Computed values

Within DFT (PBE), PtNiGe2 [Pmc2_1] is found to have a lattice parameter a of 3.598 Å, a length of lattice vector b of 6.061 Å, a c of 5.611 Å, a ρ of 10.83 g/cm^3 and an average nearest-neighbor distance of 2.426 Å.
Within DFT (PBE), CoNi3B2 [Fmm2] (-0.75% isotropic strain within the (001) plane) is found to have a lattice parameter a of 4.204 Å, a length of lattice vector b of 6.985 Å, a c of 7.085 Å, a ρ of 8.194 g/cm^3, an average nearest-neighbor distance of 2.116 Å and a shortest B nearest-neighbour distance of 2.102 Å.
Within DFT (PBEsol), WTi3Si4 [Pmm2] (+0.5% isotropic strain within the (010) plane) is found to have a lattice parameter a of 2.987 Å, a length of lattice vector b of 8.094 Å, a c of 4.838 Å, a ρ of 6.244 g/cm^3, an average nearest-neighbor distance of 2.609 Å and a shortest Si nearest-neighbour distance of 2.591 Å.
Within DFT (PBE), SnSi2 [C2/m] is found to have a lattice parameter a of 13.63 Å, a length of lattice vector b of 4.137 Å, a c of 5.874 Å, a ρ of 3.873 g/cm^3, an average nearest-neighbor distance of 2.443 Å and a β (conventional cell) of 115.1 degrees.
Measurements on unstrained Zr0.5Ti0.5O2 (orthorhombic, Pbcn) find a density of 5.15 g/cm³ (theoretical density from unit cell). ordered Zr0.5Ti0.5O2 [I-4m2] ([110] axis strained uniaxially by +1%) was studied in DFT (PBEsol), where its lattice parameter a equals 3.897 Å, its c equals 10.11 Å, its ρ equals 4.393 g/cm^3, its average nearest-neighbor distance equals 1.980 Å, its shortest O nearest-neighbour distance equals 1.963 Å and its d_max from O to its first coordination shell equals 2.167 Å.
TaWRu2 [Pmmm] (at 15 GPa) was studied in DFT (PBEsol), where its lattice parameter a equals 2.835 Å, its length of lattice vector b equals 3.594 Å, its c equals 5.640 Å, its ρ equals 16.38 g/cm^3, its average nearest-neighbor distance equals 2.682 Å and its shortest Ta nearest-neighbour distance equals 2.701 Å.
Within DFT (PBEsol), ordered Si0.5Ge0.5 [P3m1] (+1.5% isotropic strain within the (11-20) plane) is found to have a lattice parameter a of 3.971 Å, a c of 19.50 Å, a ρ of 3.811 g/cm^3, an average nearest-neighbor distance of 2.403 Å, a shortest Si nearest-neighbour distance of 2.369 Å and a d_max from Si to its first coordination shell of 2.436 Å.
Within PBE+U, Sr3VSn2O9 [C2/c] is found to have a lattice parameter a of 9.892 Å, a length of lattice vector b of 5.742 Å, a c of 13.94 Å and a β (conventional cell) of 90.10 degrees.
ordered CdSe0.5S0.5 [P-4m2] was studied in DFT (PBE), where its lattice parameter a equals 4.277 Å, its c equals 6.050 Å, its ρ equals 5.039 g/cm^3, its average nearest-neighbor distance equals 2.599 Å, its shortest Se nearest-neighbour distance equals 2.662 Å and its d_max from Se to its first coordination shell equals 2.662 Å.
Cd2PF [R-3m] was studied in DFT (PBEsol), where its lattice parameter a equals 3.982 Å, its c equals 15.39 Å, its ρ equals 6.478 g/cm^3, its average nearest-neighbor distance equals 2.632 Å, its shortest F nearest-neighbour distance equals 2.633 Å and its d_max from F to its first coordination shell equals 2.633 Å.
Within DFT (PBEsol), ordered Sn0.75Ge0.25O2 [I-42m] (+1.2% isotropic strain within the (001) plane) is found to have a lattice parameter a of 5.012 Å, a c of 10.52 Å, a ρ of 6.998 g/cm^3, an average nearest-neighbor distance of 1.952 Å, a shortest O nearest-neighbour distance of 1.800 Å and a d_max from O to its first coordination shell of 2.203 Å.
Within DFT (PBEsol), CaMg2 [I4/mmm] is found to have a lattice parameter a of 3.736 Å, a c of 11.81 Å, a ρ of 1.786 g/cm^3 and an average nearest-neighbor distance of 3.188 Å.
TiNb2N3 [C2/m] (+0.5% isotropic strain within the (001) plane) was studied in DFT (PBEsol), where its lattice parameter a equals 10.24 Å, its length of lattice vector b equals 3.055 Å, its c equals 8.646 Å, its ρ equals 7.505 g/cm^3, its average nearest-neighbor distance equals 2.132 Å and its shortest Ti nearest-neighbour distance equals 2.104 Å.
ordered Ge0.5Si0.5O2 [P321] was studied in DFT (PBEsol), where its lattice parameter a equals 5.104 Å and its ρ equals 2.701 g/cm^3.
ordered In0.25Ga0.25Al0.5P [Pm] was studied in DFT (PBE), where its lattice parameter a equals 6.878 Å, its length of lattice vector b equals 3.970 Å, its c equals 6.889 Å, its ρ equals 3.395 g/cm^3, its average nearest-neighbor distance equals 2.403 Å and its β (conventional cell) equals 109.5 degrees.
Li2CoMn3O8 [R3m] (+1% isotropic strain within the (0001) plane) was studied in DFT (PBEsol), where its lattice parameter a equals 5.748 Å, its c equals 13.98 Å, its ρ equals 4.552 g/cm^3, its average nearest-neighbor distance equals 1.892 Å, its shortest Co nearest-neighbour distance equals 1.884 Å and its d_max from Co to its first coordination shell equals 1.948 Å.
A sheet of ZnSn2O3 was studied in DFT (PBE), where its lattice parameter a equals 5.509 Å, its length of lattice vector b equals 16.62 Å, its average nearest-neighbor distance equals 2.136 Å and its thickness between the outermost atoms equals 2.309 Å.
MnFe3B4 [Pm] (+1% biaxial strain in the (001) plane) was studied in DFT (PBEsol), where its lattice parameter a equals 4.044 Å, its length of lattice vector b equals 2.981 Å, its c equals 5.288 Å, its ρ equals 6.920 g/cm^3, its average nearest-neighbor distance equals 1.967 Å and its shortest Fe nearest-neighbour distance equals 2.121 Å.
Within DFT (PBEsol), PbBi [P4/mmm] is found to have a lattice parameter a of 3.458 Å, a c of 5.089 Å, a ρ of 11.36 g/cm^3, an average nearest-neighbor distance of 3.458 Å and a shortest interatomic distance involving Pb of 3.458 Å.
SrAl2ZrO6 [R32] was studied in DFT (PBEsol), where its lattice parameter a equals 5.251 Å, its c equals 12.72 Å, its ρ equals 5.393 g/cm^3 and its average nearest-neighbor distance equals 1.952 Å.
Within DFT (PBE), ordered In0.75Al0.25As [R3m] (-0.75% isotropic strain within the (0001) plane) is found to have a lattice parameter a of 4.262 Å, a c of 42.30 Å, a ρ of 5.024 g/cm^3, an average nearest-neighbor distance of 2.590 Å, a shortest As nearest-neighbour distance of 2.477 Å and a d_max from As to its first coordination shell of 2.687 Å.
Measurements on unstrained HfO2 (phase not stated) find a density of 10.1 g/cm³. HfO2 [Pca21] (+1% uniaxial strain along [100]) was studied in DFT (PBEsol), where its lattice parameter a equals 5.257 Å, its length of lattice vector b equals 4.982 Å, its c equals 5.011 Å, its ρ equals 10.65 g/cm^3, its average nearest-neighbor distance equals 2.053 Å and its shortest Hf nearest-neighbour distance equals 2.025 Å.
VSn3S8 [P2/m] was studied in PBE+D3(BJ), where its lattice parameter a equals 6.302 Å, its length of lattice vector b equals 3.568 Å, its c equals 11.24 Å, its ρ equals 4.359 g/cm^3, its average nearest-neighbor distance equals 2.490 Å and its β (conventional cell) equals 90.20 degrees.
Within DFT (PBE), MnFePtNi [Pmm2] (-1.5% isotropic strain within the (001) plane) is found to have a lattice parameter a of 2.687 Å, a length of lattice vector b of 3.531 Å, a c of 5.477 Å, a ρ of 11.65 g/cm^3, an average nearest-neighbor distance of 2.584 Å and a shortest Mn nearest-neighbour distance of 2.595 Å.